First-principles data

Task: estimate the PET-OMat-S (machine-learned potential) result for orthorhombic Mg2Pd2Sn (space group Immm) (on the lattice of Mg2Pd2Ga) (remark: without LO-TO splitting).
Answer: highest phonon wavenumber at q = 0 (without LO–TO splitting) 290 cm-1